DFT-PBEsol gives Zn<sub>2</sub>Mg<sub>5</sub>O<sub>7</sub> (C2/m) an average electron effective mass of 0.31 mₑ.
rev-vdW-DF2 predicts that MoSnCl<sub>4</sub> (P2/m) has an electronic DOS in a window of about ±0.2 eV centered on the Fermi energy of 0.284 states/eV per atom, a spin polarization near E<sub>F</sub> of -26.43 % and a maximum spin magnetic moment on a single atom of 1.740 μB.
DFT-PBE predicts that Zr<sub>2</sub>TiN<sub>3</sub> (P-3m1) has a cell volume per atom of 11.3 Å^3/atom.
DFT-r2SCAN gives Li<sub>4</sub>Pt (Im-3m) a cell volume per atom of 19.2 Å^3/atom.